First-principles data

Crystal  Space group  System  Theory  Remark  Result  lab value
ordered Ga0.25Al0.75N  Pm  +1.2% uniaxial strain along [100]  DFT (PBEsol)  -  a 5.484 angstrom; b-axis lattice constant 3.119 angstrom; unit-cell edge length c 10.06 angstrom; ρ 3.990 g/cm^3; average nearest-neighbor distance ⟨dNN⟩ 1.901 angstrom; shortest N–neighbor distance in the first coordination shell 1.887 angstrom  -
RuZrCaSrO6  Pmmm  -  DFT (PBEsol)  doubtful  total magnetic moment per atom 0.0 Bohr magnetons per atom  -
Cs3HI2  P4/mmm  -  DFT-LDA  -  volume 50 Å^3/atom  -
NbZrSi2  Pmc21  -  PET-OMAD-S (machine-learned potential)  -  volume 16 Å^3/atom  -
hcp rhenium  P63/mmc  at 10 GPa  r2SCAN meta-GGA  -  density of states N(E) averaged over approximately EF ± 0.2 eV 0.780 states/eV per atom; mean magnitude of the group velocity on the Fermi surface 5.901 10⁵ m/s; Tm 3317 K  Re (ε, P63/mmc) at ambient pressure: melting point 3453 K
ordered Ge0.5Si2.5N4  R-3m  -2% biaxial strain in the (0001) plane  PET-OMat-S (machine-learned potential)  -  volume 8 Å^3/atom  -
NbV4N5  R-3m  -  r2SCAN meta-GGA  -  density of states N(E) averaged over approximately EF ± 0.2 eV 0.758 states/eV per atom  -
Zn5S3Se2  Cm  -  B3LYP  -  calculated Eg (direct) 3.025 eV  -
Ag6SiMoO8  R3  -  PET-OMat-S (machine-learned potential)  -  bulk elastic modulus 46 GPa  -
ordered ZnSe0.5Te0.5  P2  -1.2% biaxial strain in the (100) plane  Stillinger-Weber (force field)  doubtful: it relaxed to a cell whose proportions differ from the given one's by over 8%  total energy per atom referenced to zero strain 2.827 meV/atom; half-trace of the in-plane stress tensor (compression negative) -1.568 GPa  -
Al2GaAs3  P3m1  +2% biaxial strain in the (11-20) plane, other dimensions held  DFT (PBE)  -  calculated Eg 0.8 eV  -
NbHf3O8  P-4m2  +1.6% biaxial strain in the (110) plane  r2SCAN meta-GGA  -  a 3.573 angstrom; unit-cell edge length c 10.44 angstrom; ρ 9.427 g/cm^3; average nearest-neighbor distance ⟨dNN⟩ 2.045 angstrom; shortest Nb–neighbor distance in the first coordination shell 2.033 angstrom; longest Nb–neighbour distance in the first coordination sphere 2.033 angstrom  -
PbSrF4  R-3m  -  GW (G₀W₀@PBE)  -  calculated Eg (direct) 7.375 eV  -
AgMgP2  P-6m2  at 6 GPa  DFT-LDA  -  density of states N(E) averaged over approximately EF ± 0.2 eV 0.382 states/eV per atom; mean magnitude of the group velocity on the Fermi surface 7.596 10⁵ m/s  -
AlBNAs  Pmm2  -  PBE+D3(BJ)  -  volume 13 Å^3/atom  -
α-tungstia  P4/nmm  +1.5% uniaxial strain along [001]  r²SCAN+rVV10  doubtful  conduction-band effective mass 0.26 m₀  unstrained WO3 (P21/c): electron mass 0.9 m_e (298 K, approximate value)
ordered Mg0.5Zn0.5S0.5Se0.5  P3m1  at 3 GPa  PBEsol+U  -  directional harmonic mean hole mass ⟨1/mh*⟩⁻¹ 0.462 m₀  -
HgTe  F-43m  -  revPBE+D3(BJ)  -  longitudinal sound velocity vl (polycrystalline) 2.662 km/s; transverse acoustic velocity vT in polycrystalline form 1.174 km/s; θD from elastic constants 120.8 K  longitudinal speed of sound 2.76 km/s (298 K), Debye temperature 141.5 K
Hg3S2Te  C2  P1 order with 27% unlike pairs  DFT-LDA  -  volume 24 Å^3/atom  -
PtTiSe4  P2/m  -  vdW-DF2  -  volume 25 Å^3/atom  -
Sc2PCl2I  -  sheet  HSEsol  -  calculated Eg (direct) 1.820 eV  -
Sc4Ir7Co  C2/m  +2.4% uniaxial strain along [001], other dimensions held  DFT (PBE)  -  density of states N(E) averaged over approximately EF ± 0.4 eV 0.880 states/eV per atom  -
ordered Ga0.5Al0.5P  P3m1  -  SevenNet-0 (machine-learned potential)  -  volume 21 Å^3/atom  -
Nb2Ti5C3N4  R3m  -  SevenNet-0 (machine-learned potential)  -  volume 10 Å^3/atom  -
CoPtCu6  P-6m2  +0.75% biaxial strain in the (0001) plane  EAM (force field)  -  volume 12 Å^3/atom  -
MoSSe  Cm  -  PBE+D3(BJ)  -  a 25.49 angstrom; b-axis lattice constant 3.212 angstrom; unit-cell edge length c 5.559 angstrom; ρ 6.189 g/cm^3; average nearest-neighbor distance ⟨dNN⟩ 2.441 angstrom; lattice angle β of the conventional cell 102.5 deg  -
WMoS4  -  sheet, -0.5% biaxial strain in its plane  r2SCAN meta-GGA  doubtful  directional harmonic mean hole mass ⟨1/mh*⟩⁻¹ 0.469 m₀  -
ordered Mg0.5Cd0.5Se  R3m  +1% biaxial strain in the (10-10) plane  r2SCAN meta-GGA  -  min. optical phonon freq. at Γ (imag. as negative) 45.39 cm-1; direction-averaged optical dielectric constant 5.217; polarization-averaged long-wavelength refractive index 2.284  -
ordered In0.8Al0.2As  Cm  +1.5% uniaxial strain along [010]  DFT (PBEsol)  -  volume 27 Å^3/atom  -
VLuS4  I41/amd  -3% uniaxial strain along [110]  HSE06 hybrid DFT  -  calculated Eg (direct) 1.455 eV  -
Pb2TiNbO6  P4/mmm  at 20 GPa  DFT (PBEsol)  -  density of states N(E) averaged over approximately EF ± 0.2 eV 0.234 states/eV per atom  -
beta-titanium(III) bromide  P63/mcm  +2.4% biaxial strain in the (0001) plane  DFT-LDA  doubtful  density of states N(E) averaged over approximately EF ± 0.2 eV 0.579 states/eV per atom; spin polarization around the Fermi energy 34.04 %  -